Crystal; Case; Theory; Length of the newly formed N–H bond in the product [angstrom]
GaN(10-10) surface passivated with one fluorine atom on every top-layer gallium and one hydrogen atom on every top-layer nitrogen; etch step *NH + HF(g) → F (on 1 Ga) + *NH-H (HF splitting its H-F bond), in-plane cell area of 0.99 nm²; r2SCAN+rVV10; 1.03